Calculated properties

BN(C(CH₃)(NCH₃))(CH₃) on Co(0001) was studied in r2SCAN+rVV10//rev-vdW-DF2 (remark: the same calculation in rev-vdW-DF2 missed its lab check), where its reaction energy of formation from gaseous BH₃, NH₃, CH₄ and H₂ equals 2.13 eV.
a single Mo atom adsorbed on Mo(321) with 5.4 preadsorbed F atoms per nm² (1.11 nm² surface supercell) was studied in r2SCAN+rVV10//rev-vdW-DF2 (remark: the same calculation in rev-vdW-DF2 missed its lab check on clean surfaces), where its E_form relative to bulk Mo equals 1.20 eV and its change in E_ads with respect to the pristine surface (positive = less strongly bound) equals 0.62 eV.
Within DFT (r2SCAN), self-trapped holes (a peroxide at charge +2) in amorphous Ga-Zn oxide (Ga:Zn = 5:1) (on atoms within a few Å of an O site at the top of the valence band, originally bonded to Ga at 1.88 Å, Ga at 1.91 Å, Zn at 1.92 Å, Fermi level at the conduction band minimum, against the perfect film) (remark: a learned potential made the glass; not checked against measurements, and a related check on crystals missed; one site in one model; the holes would rather be in the valence band) is found to have an energy required to form the defect in charge state +2 of 4.62 eV.
H at an interstitial site near the interface between (11̄00)-oriented 4H-SiC and its SiO₂ overlayer (0.9 Å into the amorphous SiO2 from interface 1, bonded to 1 O at charge +1, bonded to 1 O at charge -1, Fermi level at the VBM of 4H-SiC, against H2 molecules) was studied in hybrid DFT (HSE06) (remark: one site in one model; the H stays a proton, with its electrons on the stack's own atoms; not checked against measurements), where its formation energy of the 0 charge state equals 0.42 eV and its formation energy of the -1 charge state equals 2.08 eV.
N occupying the oxygen site in a-Ga₂O₃ (mean over 6 sites with 4 Ga around the defect's anion, Fermi level at the conduction band minimum, against ½N2 and ½O2) was studied in hybrid DFT (HSE06) (remark: a learned potential made the glass; not checked against measurements, and a related check on crystals missed), where its energy required to form the defect in charge state -1 equals 3.16 eV.
Within r2SCAN+rVV10//rev-vdW-DF2, Ta(NH3)Br2 adsorbed on N-terminated ε-TaN(10-11) (remark: the same calculation in rev-vdW-DF2 missed its lab check; some starts fell apart, so it may be short-lived) is found to have a formation energy referenced to solid Ta and gas-phase HBr, NH₃ and H₂ of -5.38 eV.
cyclo[C(C(C)(CH))CCC(CH3)(O)CHCH] adsorbed on Ru(10-11) was studied in r2SCAN+rVV10//rev-vdW-DF2 (remark: the same calculation in rev-vdW-DF2 missed its lab check), where its ΔEf (vs. CH₄(g), H₂O(g), H₂(g)) equals 10.60 eV.
interstitial O in non-crystalline InGaZnO₄ (at a site where it rests at charge 0 as a peroxide ion, with O bonded to Ga at 2.00 Å, Zn at 2.28 Å, and O bonded to Ga at 1.93 Å, Zn at 2.14 Å, In at 2.43 Å, Fermi level at the conduction band minimum, against ½O2) was studied in HSE06 (relaxed in HSE06) (remark: a learned potential made the glass; not checked against measurements, and a related check on crystals missed; one site in one model; a lower form of another sort isn't counted), where its energy required to form the defect in charge state -1 equals 0.60 eV.